Calculated properties

formula & case & method & remark & result \\
\hline
gaseous Nb(NtBu)H3 & name: (tert-butylimido)trihydridoniobium & PBE0-D3(BJ)//ωB97X-D3(BJ) & not checked against measurements & ionisation energy (vertical) 9.56 eV; adiabatic IE with rearrangement upon ionization 7.41 eV; EA_vert 0.53 eV; adiabatic electron affinity EA_ad 0.99 eV; anion VDE 1.36 eV \\
gaseous Mo(C2H4) & name: (ethylene)molybdenum & r²SCAN-D4//ωB97X-D3(BJ) & not checked against measurements & ionisation energy (vertical) 7.23 eV; adiabatic ionization potential 6.68 eV; EA_vert 0.37 eV \\
gaseous InCl3(NH3) & name: amminetrichloroindium & B2GP-PLYP-D3(BJ)//ωB97X-D3(BJ) & not checked against measurements & ionisation energy (vertical) 11.03 eV; adiabatic ionization potential 10.14 eV; EA_vert 0.37 eV; adiabatic electron affinity EA_ad 1.48 eV; anion VDE 2.74 eV \\
gaseous Mg(vinyl)2 & name: divinylmagnesium & CCSD(T)//ωB97X-D3(BJ) & not checked against measurements & ionisation energy (vertical) 8.99 eV; adiabatic ionization potential 8.51 eV; adiabatic electron affinity EA_ad 0.30 eV; anion VDE 0.84 eV \\